crystal & symmetry & experiment & functional & result \\
\hline
Au3Mo7PdTa & C2/m & - & r²SCAN & density 13.25 g/cm³; energy above competing phases 115 meV/atom; cohesive energy 5.12 eV/atom; states at Fermi level 0.56 per eV per atom \\
LiO5SiTa & P21/c & - & r²SCAN & density 5.15 g/cm³; energy above competing phases -12 meV/atom; cohesive energy 6.54 eV/atom \\
Bi2C3Hf4 & R-3m & - & r²SCAN & density 11.75 g/cm³; energy above competing phases -24 meV/atom; cohesive energy 6.72 eV/atom; states at Fermi level 0.18 per eV per atom \\
Bi3CsPb2Ti3 & P-3m1 & - & r²SCAN+rVV10 & density 7.91 g/cm³; energy above competing phases 25 meV/atom; cohesive energy 3.56 eV/atom; states at Fermi level 0.45 per eV per atom \\
Al7Li6O14 & R-3 & - & r²SCAN & density 3.36 g/cm³; cohesive energy 5.64 eV/atom; states at Fermi level 0.191 per eV per atom \\
BiCs3S4 & Pnma & - & GGA-PBEsol & density 4.42 g/cm³; energy above competing phases 39 meV/atom \\
B4HfMg & Immm & - & r²SCAN & density 6.96 g/cm³; energy above competing phases 55 meV/atom; cohesive energy 6.04 eV/atom; states at Fermi level 0.19 per eV per atom \\
Au15In3Mg3Zn7 & R3 & - & r²SCAN & density 13.26 g/cm³; energy above competing phases 65 meV/atom; cohesive energy 2.90 eV/atom; states at Fermi level 0.23 per eV per atom \\
CPaSi2V2 & I4/mmm & - & r²SCAN & density 6.95 g/cm³; energy above competing phases 485 meV/atom; cohesive energy 5.64 eV/atom; states at Fermi level 0.56 per eV per atom \\
ScSiTe & P-3m1 & - & r²SCAN+rVV10 & density 4.59 g/cm³; energy above competing phases 230 meV/atom; cohesive energy 4.61 eV/atom; states at Fermi level 0.22 per eV per atom \\
Mg3VO4 & P2/c & - & r²SCAN+U & density 4.11 g/cm³; energy above competing phases 4 meV/atom \\
Ga7O28Si8Tc & P1 & - & PBE0 & density 4.25 g/cm³; energy above competing phases 71 meV/atom \\
Cu3HgNa7P4 & P1 & - & r²SCAN & density 3.49 g/cm³; cohesive energy 2.63 eV/atom \\
Ruddlesden-Popper Ba2PbO4 & I4/mmm & density = 7.34 g/cm³ (tetragonal) & r²SCAN+rVV10 & density 7.37 g/cm³; energy above competing phases -21 meV/atom; cohesive energy 4.97 eV/atom \\
Ba3LaO12Ru2Ta2 & P-4m2 & - & r²SCAN & density 8.20 g/cm³; cohesive energy 6.43 eV/atom; states at Fermi level 0.286 per eV per atom \\
Co4Ni15Zn & P4/mmm & - & r²SCAN & density 9.17 g/cm³; energy above competing phases 19 meV/atom; cohesive energy 4.53 eV/atom; states at Fermi level 0.91 per eV per atom \\
Al7BeO48Ta16 & Cmmm & - & r²SCANh & density 8.42 g/cm³; energy above competing phases 51 meV/atom \\
Mn4FeGa3 & P4/mmm & - & r²SCAN & density 7.45 g/cm³; energy above competing phases 28 meV/atom; cohesive energy 3.43 eV/atom; states at Fermi level 0.45 per eV per atom \\
BaO4Sr & P21/m & - & r²SCAN+rVV10 & density 5.30 g/cm³; energy above competing phases 42 meV/atom; cohesive energy 4.69 eV/atom \\
Sr2GaNbO6 & I4/m & - & r²SCAN & density 5.88 g/cm³; energy above competing phases -28 meV/atom; cohesive energy 5.97 eV/atom \\
Al5CsIr8Pt4Sc9Te2 & Pmmm & - & r²SCAN & density 9.85 g/cm³; energy above competing phases 46 meV/atom; cohesive energy 5.96 eV/atom; states at Fermi level 0.19 per eV per atom \\
Ruddlesden–Popper O7Ru2Sr3 & Ccce & - & r²SCAN & density 6.09 g/cm³; energy above competing phases -1 meV/atom; cohesive energy 5.39 eV/atom; states at Fermi level 0.24 per eV per atom \\
BiO4Sc & Pca21 & - & r²SCAN & density 6.53 g/cm³; energy above competing phases 60 meV/atom; cohesive energy 5.05 eV/atom \\
In2N3Nb2Ti2 & R-3m & - & r²SCAN & density 7.47 g/cm³; cohesive energy 5.76 eV/atom; states at Fermi level 0.323 per eV per atom \\